adsorbed IrHCl2 on Ir(111) by optB88-vdW//rev-vdW-DF2 (remark: the same calculation in rev-vdW-DF2 missed its lab check; some starts fell apart, so it may be short-lived) → reaction energy of formation from solid iridium, gaseous HCl and gaseous H2 -1.42 eV
Ga-I, relaxed using the r2SCAN functional, a the shortest axis and b the longest by HSE06 → ⟨v_F⟩ 14.0 ×10⁵ m/s